Computed values

When Mg on Ga's site next to interstitial F in wurtzite GaN (P63mc) is calculated with DFT-HSE06 (remark: Mg_Ga–F_i can rearrange into a lower defect; F_i can rearrange into a lower defect), the pairing energy (p-type limit, EF = Ev, positive means attraction) is 1.10 eV, the pairing energy (EF = Ev + Eg/2, positive means attraction) is 0.03 eV, the pairing energy (n-type limit, EF = Ec, positive means attraction) is 0.03 eV and the pairing energy (neutral defects, positive means attraction) is 1.89 eV.
When C on O's site next to Si on Zr's site in monoclinic ZrO2 (P21/c) is calculated with DFT-HSE06, the pairing energy (EF = Ev + Eg/2, positive means attraction) is 2.99 eV and the pairing energy (neutral defects, positive means attraction) is 1.82 eV.
When F on O's site next to Sc on Hf's site in HfZrO4 (Pc) (an ordered alloy) is calculated with DFT-r2SCAN, the pairing energy ((F_{O}–Sc_{Hf})⁺¹ formed from F_{O}⁺¹ + Sc_{Hf}⁰, positive means attraction) is 0.25 eV, the pairing energy ((F_{O}–Sc_{Hf})⁰ formed from F_{O}⁺¹ + Sc_{Hf}⁻¹, positive means attraction) is 0.46 eV, the pairing energy ((F_{O}–Sc_{Hf})⁻¹ formed from F_{O}⁰ + Sc_{Hf}⁻¹, positive means attraction) is 0.13 eV and the pairing energy ((F_{O}–Sc_{Hf})⁻² formed from F_{O}⁻¹ + Sc_{Hf}⁻¹, positive means attraction) is 0.13 eV.
When the Zr_{La}–V_{La} center in hexagonal La2O3 is calculated with DFT-HSE06 (remark: the host may rearrange around Zr_La–v_La(-4); Zr_La–v_La(-4) may not be converged), the pairing energy (n-type limit, EF = Ec, positive means attraction) is 0.04 eV.
When the V_{O}–V_{Si} center in HfO4Si (I4_1/amd) is calculated with DFT-HSE06 (remark: the host may rearrange around v_O–v_Si(+1); v_O–v_Si can rearrange into a lower defect; v_Si can rearrange into a lower defect), the pairing energy ((V_{O}–V_{Si})⁺¹ formed from V_{O}⁺² + V_{Si}⁻¹, positive means attraction) is 4.38 eV.
When the N_{S}–Nb_{Mo} center in 2H-MoS2 (P6_3/mmc) is calculated with DFT-r2SCAN, the pairing energy ((N_{S}–Nb_{Mo})⁻¹ formed from N_{S}⁰ + Nb_{Mo}⁻¹, positive means attraction) is 0.00 eV and the pairing energy ((N_{S}–Nb_{Mo})⁻² formed from N_{S}⁻¹ + Nb_{Mo}⁻¹, positive means attraction) is -0.47 eV.
When the C_{Si}–V_{Si} center in α-quartz O2Si is calculated with DFT-HSE06 (remark: C_Si–v_Si(0) may not be converged; C_Si–v_Si can rearrange into a lower defect), the pairing energy ((C_{Si}–V_{Si})⁰ formed from C_{Si}⁰ + V_{Si}⁰, positive means attraction) is 0.67 eV.
When the C_{O}–Ca_{Ga} center in monoclinic Ga2O3 is calculated with DFT-HSE06, the pairing energy (n-type limit, EF = Ec, positive means attraction) is -1.23 eV and the pairing energy (neutral defects, positive means attraction) is 1.90 eV.
We ran PBE0 on the F_{O}–F_{O} center in alpha-Al2O3 (R-3c) and found that its pairing energy ((F_{O}–F_{O})⁺² formed from F_{O}⁺¹ + F_{O}⁺¹, positive means attraction) is -0.40 eV, its pairing energy ((F_{O}–F_{O})⁰ formed from F_{O}⁻¹ + F_{O}⁺¹, positive means attraction) is 1.43 eV and its pairing energy ((F_{O}–F_{O})⁻² formed from F_{O}⁻¹ + F_{O}⁻¹, positive means attraction) is 1.00 eV.
When the O_{P}–O_{P} center in GaP is calculated with DFT-HSE06, the pairing energy ((O_{P}–O_{P})⁺² formed from O_{P}⁺¹ + O_{P}⁺¹, positive means attraction) is 0.00 eV and the pairing energy ((O_{P}–O_{P})⁻² formed from O_{P}⁻¹ + O_{P}⁻¹, positive means attraction) is 0.26 eV.
When the P_{Se}–V_{W} center in 2H-Se2W (P6_3/mmc) is calculated with DFT-HSE06 (remark: P_Se–v_W(+1) can rearrange into a lower defect; P_Se–v_W can rearrange into a lower defect), the pairing energy (p-type limit, EF = Ev, positive means attraction) is 0.86 eV.
When the N_{O}–H_{i} center in anatase O2Ti is calculated with DFT-HSE06 (remark: N_O–H_i(+6) may not be converged), the pairing energy (EF = Ev + Eg/2, positive means attraction) is -0.17 eV.
When a vacancy of Zn next to interstitial H in zinc-blende ZnS (F-43m) is calculated with DFT-HSE06, the pairing energy ((V_{Zn}–H_{i})⁻¹ formed from V_{Zn}⁻² + H_{i}⁺¹, positive means attraction) is 2.28 eV.
We ran DFT-HSE06 on the Ag_{Zn}–In_{Zn} center in OZn and found that its pairing energy (p-type limit, EF = Ev, positive means attraction) is -0.13 eV, its pairing energy (EF = Ev + Eg/2, positive means attraction) is 0.51 eV, its pairing energy (n-type limit, EF = Ec, positive means attraction) is 0.51 eV and its pairing energy (neutral defects, positive means attraction) is 1.90 eV.
We ran DFT-HSE06 on the Sn_{In}–V_{Ga} center in CuAu-I ordered As2GaIn (P-4m2) (ordered alloy phase) (remark: Sn_In–v_Ga can rearrange into a lower defect; v_Ga can rearrange into a lower defect) and found that its pairing energy ((Sn_{In}–V_{Ga})⁻¹ formed from Sn_{In}⁺¹ + V_{Ga}⁻², positive means attraction) is 0.61 eV and its pairing energy ((Sn_{In}–V_{Ga})⁻² formed from Sn_{In}⁺¹ + V_{Ga}⁻³, positive means attraction) is 0.82 eV.
We ran DFT-HSE06 on the Al_{B}–Al_{B} center in hexagonal BN (remark: Al_B–Al_B(0) has rearranged away from the named sites) and found that its pairing energy ((Al_{B}–Al_{B})⁰ formed from Al_{B}⁰ + Al_{B}⁰, positive means attraction) is 0.44 eV.
When the O_{C}–C_{i} center in C (Fd-3m) is calculated with DFT-HSE06, the pairing energy (p-type limit, EF = Ev, positive means attraction) is 6.11 eV, the pairing energy (EF = Ev + Eg/2, positive means attraction) is 9.61 eV, the pairing energy (n-type limit, EF = Ec, positive means attraction) is 7.18 eV and the pairing energy (neutral defects, positive means attraction) is 9.61 eV.
We ran DFT-HSE06 on the Be_{Al}–C_{N} center in AlN and found that its pairing energy ((Be_{Al}–C_{N})⁰ formed from Be_{Al}⁰ + C_{N}⁰, positive means attraction) is 1.14 eV, its pairing energy ((Be_{Al}–C_{N})⁻¹ formed from Be_{Al}⁻¹ + C_{N}⁰, positive means attraction) is 0.39 eV and its pairing energy ((Be_{Al}–C_{N})⁻² formed from Be_{Al}⁻¹ + C_{N}⁻¹, positive means attraction) is -0.82 eV.
We ran PBE0 on La on Ca's site next to O on F's site in CaF2 (Fm-3m) (remark: the host may rearrange around La_Ca–O_F(-2); the host may rearrange around La_Ca(-1)) and found that its pairing energy ((La_{Ca}–O_{F})⁻² formed from La_{Ca}⁻¹ + O_{F}⁻¹, positive means attraction) is 0.07 eV.
We ran DFT-HSE06 on the B_{Si}–V_{C} center in 4H-CSi (P6_3mc) and found that its pairing energy ((B_{Si}–V_{C})⁺¹ formed from B_{Si}⁻¹ + V_{C}⁺², positive means attraction) is 2.32 eV, its pairing energy ((B_{Si}–V_{C})⁰ formed from B_{Si}⁻¹ + V_{C}⁺¹, positive means attraction) is 1.83 eV and its pairing energy ((B_{Si}–V_{C})⁻¹ formed from B_{Si}⁻¹ + V_{C}⁰, positive means attraction) is 0.92 eV.
We ran DFT-HSE06 on the F_{O}–H_{i} center in O4SiZr (I4_1/amd) (remark: the host may rearrange around F_O(-1)) and found that its pairing energy (Fermi level at the host's own trapped electron's level, positive means attraction) is -0.07 eV.
When B on Si's site next to Se on Si's site in diamond cubic Si (Fd-3m) is calculated with DFT-r2SCAN, the pairing energy ((B_{Si}–Se_{Si})⁺¹ formed from B_{Si}⁻¹ + Se_{Si}⁺², positive means attraction) is 0.72 eV and the pairing energy ((B_{Si}–Se_{Si})⁰ formed from B_{Si}⁻¹ + Se_{Si}⁺¹, positive means attraction) is 0.40 eV.
We ran DFT-HSE06 on the P_{Si}–Ti_{Si} center in beta-N4Si3 (remark: some electrons of P_Si–Ti_Si(-3) may be the host's own) and found that its pairing energy ((P_{Si}–Ti_{Si})⁻³ formed from P_{Si}⁻² + Ti_{Si}⁻¹, positive means attraction) is -0.01 eV.
We ran DFT-r2SCAN on the C_{N}–V_{N} center in N2OSi2 (Cmc2_1) (remark: C_N–v_N(+1) can rearrange into a lower defect; C_N–v_N can rearrange into a lower defect; v_N can rearrange into a lower defect) and found that its pairing energy ((C_{N}–V_{N})⁺¹ formed from C_{N}⁰ + V_{N}⁺¹, positive means attraction) is 0.23 eV.
When Ge on Y's site next to interstitial O in cubic Y2O3 (Ia-3) is calculated with PBE0 (remark: Ge_Y–O_i(-1) is lower with its parts further apart), the pairing energy ((Ge_{Y}–O_{i})⁻¹ formed from Ge_{Y}⁺¹ + O_{i}⁻², positive means attraction) is 0.44 eV.
We ran DFT-HSE06 on the La_{Hf}–S_{O} center in baddeleyite-type HfO2 (remark: La_Hf–S_O(+5) may not be converged; the host may rearrange around La_Hf–S_O(+5); the host may rearrange around S_O(+6); S_O(+6) may not be converged; a level of La_Hf–S_O may be missing) and found that its pairing energy ((La_{Hf}–S_{O})⁺⁵ formed from La_{Hf}⁻¹ + S_{O}⁺⁶, positive means attraction) is 1.73 eV.
When the Mg_{Sc}–Si_{Sc} center in C-type O3Sc2 is calculated with DFT-HSE06 (remark: the host may rearrange around Mg_Sc(+1)), the pairing energy (Fermi level at the host's own trapped hole's level, positive means attraction) is 0.81 eV.
We ran DFT-r2SCAN on the F_{O}–Zr_{In} center in c-In2O3 and found that its pairing energy ((F_{O}–Zr_{In})⁺² formed from F_{O}⁺¹ + Zr_{In}⁺¹, positive means attraction) is -0.47 eV.
We ran PBE0 on W on In's site next to interstitial H in InGaZnO4 (P2/m) (an ordered alloy) and found that its pairing energy ((W_{In}–H_{i})⁺³ formed from W_{In}⁺² + H_{i}⁺¹, positive means attraction) is -0.36 eV and its pairing energy ((W_{In}–H_{i})⁺² formed from W_{In}⁺¹ + H_{i}⁺¹, positive means attraction) is -0.19 eV.
When the O_{P}–Zn_{In} center in InP is calculated with DFT-HSE06, the pairing energy (p-type limit, EF = Ev, positive means attraction) is 0.77 eV, the pairing energy (EF = Ev + Eg/2, positive means attraction) is 0.77 eV, the pairing energy (n-type limit, EF = Ec, positive means attraction) is 0.56 eV and the pairing energy (neutral defects, positive means attraction) is 1.91 eV.
We ran DFT-r2SCAN on the V_{Ge}–Li_{i} center in Ge (remark: the atom fills the vacancy) and found that its pairing energy ((V_{Ge}–Li_{i})⁻¹ formed from V_{Ge}⁻² + Li_{i}⁺¹, positive means attraction) is 1.08 eV, its pairing energy ((V_{Ge}–Li_{i})⁻² formed from V_{Ge}⁻³ + Li_{i}⁺¹, positive means attraction) is 1.31 eV and its pairing energy ((V_{Ge}–Li_{i})⁻³ formed from V_{Ge}⁻⁴ + Li_{i}⁺¹, positive means attraction) is 1.55 eV.
We ran PBE0 on the Ca_{La}–N_{O} center in rhombohedral perovskite AlLaO3 and found that its pairing energy ((Ca_{La}–N_{O})⁺⁴ formed from Ca_{La}⁰ + N_{O}⁺⁴, positive means attraction) is 2.19 eV, its pairing energy ((Ca_{La}–N_{O})⁺³ formed from Ca_{La}⁻¹ + N_{O}⁺⁴, positive means attraction) is 1.86 eV, its pairing energy ((Ca_{La}–N_{O})⁺² formed from Ca_{La}⁻¹ + N_{O}⁺³, positive means attraction) is 0.95 eV, its pairing energy ((Ca_{La}–N_{O})⁻¹ formed from Ca_{La}⁻¹ + N_{O}⁰, positive means attraction) is 0.03 eV and its pairing energy ((Ca_{La}–N_{O})⁻² formed from Ca_{La}⁻¹ + N_{O}⁻¹, positive means attraction) is -0.21 eV.